post-titanite CaGe2O5 / SevenNet-l3i5 (machine-learned potential) / heat of formation: -2.1 eV atom⁻¹
Ga2AlB2As5 [R3m, no. 160] / r²SCAN+D3(BJ) / computed largest spacing between adjacent energy levels near the Fermi level: 0.427 eV / computed E_LUMO − E_HOMO: 0.427 eV